First-principles data

When KNaMg$_{2}$Si$_{4}$O$_{10}$F$_{2}$ (No. 12) is calculated with r²SCAN, the shear modulus is 29 GPa and the Young's modulus E is 76 GPa.
When HfZn (Pm-3m) is calculated with r²SCAN+rVV10, the shear modulus is 57 GPa and the Young's modulus E is 150 GPa.
We ran r²SCAN on ScTi$_{3}$N$_{4}$ (No. 65) and found that its shear modulus is 194 GPa and its Young's modulus E is 472 GPa.
When Mo$_{6}$ZnSi (No. 200) is calculated with r²SCAN, the shear modulus is 133 GPa and the Young's modulus E is 339 GPa.